Calculated properties

We ran PBE on AsMnPt (F-43m) (cell parameters taken from MnPtSb) and found that its mean density of states in a window of roughly ±0.2 eV centred on E_F is 0.343 states/eV per atom, its mean Fermi speed is 5.976 10⁵ m/s, its spin polarisation near the Fermi level is 49.10 %, its largest local magnetic moment (spin contribution) is 3.977 Bohr magnetons, its direction-averaged Drude plasma frequency is 4.067 eV and its orientation-averaged ρλ product is 18.32 10⁻¹⁶ Ω m².